With transition-state theory on HSE06-D3(BJ)//r²SCAN+rVV10, we obtain for tricarbonyl(cycloheptatriene)molybdenum adsorbed on a full inhibitor layer of butylphosphonic acid (bound by BuPO3H2 + OH* → PC4H10O3* + H2O; 5.4 per nm²), less one molecule per cell, on amorphous Al2O3 with 7.2 OH per nm² (1.11 nm² cell) (remark: not checked against measurements; one patch of a glass that a learned potential made; the reference layer relaxed to a lower form; the slab has a lower form; with estimated vibrations) an Arrhenius activation energy Ea,des for desorption of the intact molecule, T = 250 °C of 0.64 eV, a log10 of the first-order rate constant for molecular desorption in s⁻¹ at 150 °C of 10.4, a log10 of the first-order rate constant for molecular desorption in s⁻¹ at 250 °C of 11.8 and a log10 of the first-order rate constant for molecular desorption in s⁻¹ at 350 °C of 12.8.
Calculations on MoO2Cl2 adsorbed on a full inhibitor layer of acetic acid (bound by AcOH → C2H3O2* + ½ H2; 6.7 per nm²), less one molecule per cell, on bare Cu(111) (1.48 nm² cell) with transition-state theory on r²SCAN+rVV10 (remark: not checked against measurements; it binds more strongly between the inhibitors; rates may be too high at low temperature; with estimated vibrations) yield an Arrhenius activation energy Ea,des for desorption of the intact molecule, T = 400 °C of 0.51 eV, a log10 of the frequency factor for molecular desorption in s⁻¹ at 400 °C of 16.4, a log10 of the first-order rate constant for molecular desorption in s⁻¹ at 250 °C of 11.5 and a log10 of the first-order rate constant for molecular desorption in s⁻¹ at 400 °C of 12.6.
With transition-state theory on ωB97M-V//r²SCAN+rVV10, we obtain for H2O adsorbed on a full inhibitor layer of CF3COOH (bound by CF3COOH + NH2* → C2O2F3* + NH3; 3.4 per nm²) on amorphous Si3N4 with 4.3×10¹⁴ cm⁻² NH2 and 4.3×10¹⁴ cm⁻² NH (A = 1.16 nm² per cell) (remark: r2SCAN+rVV10 missed its lab check on layers' densities and losses; one patch of a glass that a learned potential made; the slab has a lower form) an Arrhenius activation energy Ea,des for desorption of the intact molecule, T = 250 °C of 0.48 eV, a log10 of the first-order rate constant for molecular desorption in s⁻¹ at 150 °C of 9.5, a log10 of the first-order rate constant for molecular desorption in s⁻¹ at 250 °C of 10.6, a log10 of the first-order rate constant for molecular desorption in s⁻¹ at 350 °C of 11.3 and a log10 of the first-order rate constant for molecular desorption in s⁻¹ at 450 °C of 11.8.
With transition-state theory on optB88-vdW//r²SCAN+rVV10, we obtain for MoCl5 adsorbed on a full inhibitor layer of butyl(dimethylamino)dimethylsilane (bound by SiMe2(nBu)(NMe2) + H* → SiC6H15* + C2H7N; 2.1 per nm²), less one molecule per cell, on a-SiO2 with a surface OH coverage of 4.1 per nm² (A = 1.45 nm² per cell) (remark: not checked against measurements; one patch of a glass that a learned potential made; the slab has a lower form; with estimated vibrations) an Arrhenius activation energy Ea,des for desorption of the intact molecule, T = 400 °C of 0.76 eV, a log10 of the first-order rate constant for molecular desorption in s⁻¹ at 250 °C of 9.2, a log10 of the first-order rate constant for molecular desorption in s⁻¹ at 400 °C of 10.8 and a log10 of the first-order rate constant for molecular desorption in s⁻¹ at 550 °C of 11.9.